Calculated properties

Formula, Space group, Case, Functional, Remark, Result
BaZn2Sb2, I4/mmm, -, PBEsol, -, "near-Fermi-level density of states (DOS, window half-width ≈ 0.4 eV) 0.174 states/eV per atom"
famatinite (Cu3SbS4), -, -, HSE03, -, "near-Fermi-level density of states (DOS, window half-width ≈ 0.4 eV) 0.023 states/eV per atom"
Sc2Te3, C2/m, "neutral Te vacancy (site 2 of 2), 30-atom cell", HSE06, -, calculated largest Eg near the Fermi energy 0.955 eV
Ba2ZrTiN4, P4mm, "neutral V(Ba) center (14-fold site), 32 atoms per supercell", PBEsol, doubtful, net spin magnetization integrated over the cell 0.194 μ_B; highest spin moment of any atom 0.026 μ_B
GeSbTe3, Cm, -, rev-vdW-DF2, -, "near-Fermi-level density of states (DOS, window half-width ≈ 0.4 eV) 0.531 states/eV per atom"
Ca2CdI6, C2/m, "2D slab, 2 ML", r²SCAN+D3(BJ)-ATM, -, electron affinity (EA) 3.7 eV
ScTi7Mo2Al6, C2, -, PBEsol, -, ΔE_mix vs. I4/mmm Sc4MoAl3 and I4/mmm Ti4MoAl3 -0.989 meV atom⁻¹
NaBa3SbO6, R-3c, "neutral V(O) center, 44 atoms per supercell", AM05, -, calculated largest Eg near the Fermi energy 2.048 eV; calculated E_LUMO − E_HOMO 2.048 eV
Mo3Rh5, Amm2, "neutral V(Rh) center (site 1 of 3), Mo-rich case, periodic cell with 32 atoms", HSE06, doubtful: it includes the strain energy of another functional's geometry, defect formation enthalpy ΔHf 2.7 eV
Mo7Cr, R-3m, "neutral Mo-on-Cr antisite, 32-atom cell", r²SCAN, -, mean radial shift ⟨Δr⟩ of the defect's first neighbours (negative if inward) 0.027 Å; maximum change in position of a host atom 0.032 Å
Ir7Rh, Fm-3m, -, HSEsol, -, "near-Fermi-level density of states (DOS, window half-width ≈ 0.4 eV) 0.737 states/eV per atom"
Sn2Se3 (tin sesquiselenide), P-3m1, -, HSE12s, -, calculated E_gap 0.0 eV
InGa6P7, P1, "Ge(Ga) center (site 2 of 3), 1 in every 12 substituted", WC, doubtful: it includes the strain energy of another functional's geometry, substitution energy E_sub 1.5 eV
Mg5Zr2Ta2, Immm, -, PBEsol, -, "near-Fermi-level density of states (DOS, window half-width ≈ 0.4 eV) 0.674 states/eV per atom; Hill-averaged shear modulus GH 41.05 GPa; isotropic Young's modulus in the Voigt–Reuss–Hill (VRH) scheme 102.2 GPa; maximum phonon frequency at Γ (simulation cell) 259.6 cm^-1; ΔE_mix vs. I4/mmm Mg5Zr4 and I4/mmm Mg5Ta4 21.29 meV atom⁻¹; polycrystalline Poisson's ratio ν (Hill average) 0.245"
PdPt2NiGe2(11-20) surface, P3m1, t_film = 8.0 Å, HSE06, doubtful: it includes the strain energy of another functional's geometry, surface energy per unit area 1.6 J/m2
MgYPd5P2, P4/mmm, "Ni(Pd) center (14-fold site), 1 in every 20 substituted", MS-B86bl, doubtful: it includes the strain energy of another functional's geometry, substitution energy E_sub 1.0 eV
Pb4SnSe4Te(010) surface, Cm, t_film = 8.7 Å, HSE12s, -, ionization potential (IP) 4.8 eV
Au, C2/m, "Pt substituting for Au (site 2 of 2), 1 in 27", BEEF-vdW, doubtful: it includes the strain energy of another functional's geometry, substitution energy E_sub 0.1 eV
BaZn2Bi2(100) surface, I4/mmm, t_film = 7.5 Å, r²SCAN, -, surface energy per unit area 0.4 J/m2
LaPd2Ga(11-20) surface, R-3m, t_film = 6.6 Å, HSE06, -, calculated E_gap 0.0 eV
VSn2Se6, C2/m, "2D slab, 2 ML", HSE06+D3(BJ), -, highest spin moment of any atom 1.456 μ_B
ZrNb2WN4, P3m1, "(11-20) surface, 4.5 Å film", r²SCAN, -, electron work function 3.9 eV
NbPt3Al2(101) surface, P4/mmm, t_film = 5.5 Å, r²SCAN, -, mean nearest-neighbor separation 2.521 Å; distance between the top and bottom atomic planes of the slab 4.467 Å; shortest nearest-neighbor distance 2.473 Å
Tl2Fe3S4, Ibam, -, PBEsol+DMFT, -, maximum long-time d-shell magnetic moment in the paramagnetic phase 0.798 μ_B; largest instantaneous d-shell moment m_inst 1.967 μ_B
Ru2PtAl3(100) surface, Cmmm, t_film = 8.4 Å, optPBE-vdW, -, "near-Fermi-level density of states (DOS, window half-width ≈ 0.2 eV) 0.590 states/eV per atom"
IrPt4Pd3, C2/m, "Ag(Pd) center (next to 4 Pd and 8 Pt), 1 in every 12 substituted", r²SCAN+D3(BJ)-ATM, -, "near-Fermi-level density of states (DOS, window half-width ≈ 0.4 eV) 1.340 states/eV per atom"
Ca4Ir4Ru3Au, P2/m, -, PBEsol, doubtful: the cell and its end members may not have kept one structure, ΔE_mix vs. Imma CaIrAu and Imma CaIrRu -14.09 meV atom⁻¹
ReCr2O6, P4_2/mnm, -, r²SCAN+rVV10, -, net spin moment 0.8 Bohr magnetons per atom
Mo4S5Se3, P3m1, "neutral Mo vacancy (site 4 of 4), 36-atom cell", r²SCAN+D3(BJ), -, mean radial shift ⟨Δr⟩ of the defect's first neighbours (negative if inward) 0.007 Å; maximum change in position of a host atom 0.156 Å
SrGe2, Pnma, "neutral Ge vacancy (site 2 of 3), 24-atom cell", HSE06, -, calculated largest Eg near the Fermi energy 0.320 eV; calculated E_LUMO − E_HOMO 0.320 eV; net spin magnetization integrated over the cell 2 μ_B; highest spin moment of any atom 0.168 μ_B
PtCoO2 delafossite, -, "W(Pt) center, 1 in every 7 substituted", HSE06, -, "near-Fermi-level density of states (DOS, window half-width ≈ 0.4 eV) 0.095 states/eV per atom; spin polarisation near the Fermi level -0.24 %; net spin magnetization integrated over the cell 2.963 μ_B"
WMo2Pt, Amm2, "Ta(Mo) center (site 2 of 3), 1 in every 16 substituted", N12, -, "near-Fermi-level density of states (DOS, window half-width ≈ 0.4 eV) 0.861 states/eV per atom"